Simulation summary

Zr2MoCo2 intermetallic (Immm, no. 71) by r²SCAN => volume per atom 16.4 Å³/atom